oxygen vacancy with 2 incorporated hydrogen atoms near the interface of amorphous HfO₂ on amorphous InGaZnO₄ (6.3 Å into the amorphous InGaZnO4 from interface 1) was studied in hybrid DFT (HSE06) (remark: one site in one model; the passivant doesn't stay bonded at the defect), where its net spin magnetic moment in charge state +2 equals 0.00 Bohr magnetons.
brookite TiO2 with 2 Al for Ti and 1 O vacancy in 8 formula units (one quasi-random cell, stress-free) was studied in DFT-LDA (remark: the same calculation in r2SCAN+rVV10 missed its lab check; these methods wrongly put other TiO2 phases below rutile; the brookite cell's phonons weren't tested), where its relative phase energy E − E(rutile) equals -30.2 meV per formula unit.
Within CCSD(T)//ωB97X-D3(BJ), the gas-phase ion-pair formation e⁻ + MoO2MeCl → MoO2Me⁺ + Cl⁻ + e⁻ (remark: not checked against measurements; some of this molecule's thresholds have a large triples correction) is found to have a thermochemical reaction threshold ΔE(0 K) of 9.49 eV.
Within hybrid DFT (HSE06), a Si-on-Mo substitution in molybdenite (molybdenum disulfide) [#194] is found to have a ZPL (h⁺ capture at q = -2) of 0.79 eV, a lattice relaxation energy for hole capture by the -2 charge state of 0.06 eV, an emission peak energy for radiative hole capture in charge state -2 of 0.73 eV and an emission linewidth at room temperature for hole capture by the -2 charge state of 0.13 eV.
A Sn-on-Si substitution in sinoite (disilicon dinitride oxide) (charge -1, spin 1/2, about C1 symmetry, nucleus: Si with 1 O at 1.64 Å and 3 N at 1.66 to 1.72 Å, 3.09 Å from the atom with the most spin) was studied in r²SCAN on HSE06 geometries (remark: this charge is never the stable one), where its Voronoi spin population of the atom equals 0.005 electrons.
A Ga atom (bonded to 4 O at 1.79 to 1.86 Å) in Ga-Zn-O in the amorphous phase (Ga:Zn at. ratio 1:2) (defect-free, quenched sample 2) was studied in r²SCAN with semicore states (remark: such values missed their lab check; a learned potential made the glass), where its NQCC C_Q for Ga-71 equals -13.0 MHz.
Within DD-PBE0, two H at a single O vacancy site in amorphous In Zn oxide with In and Zn in the atomic ratio 1:2 (remark: a learned potential made the glass; not checked against measurements) is found to have a spread (1σ) of the +2/0 defect transition level over sites of 0.17 eV and a σ of ε(+2/0) over sites, after any downhill hop at each charge of 0.18 eV.
An O atom (bonded to 4 Zn; 3.67 Å from the defect) at an O vacancy (charge +2; the missing O was bonded to 3 In and 1 Zn; nearest metals Zn at 2.1 Å, In at 2.4 Å, In at 2.6 Å, In at 2.7 Å and Zn at 2.8 Å) in In-Zn-O in the amorphous phase (In:Zn at. ratio 1:1) was studied in DFT (r2SCAN) (remark: not checked against measurements; a learned potential made the glass; without the cell's charged background, about 0.2 eV higher per unit of positive charge; with the core hole its sign may differ), where its initial-state chemical shift of the O 1s binding energy from its mean in the defect-free film equals -0.33 eV and its initial-state ΔBE(O 1s) vs. the same atom without the defect equals -0.05 eV.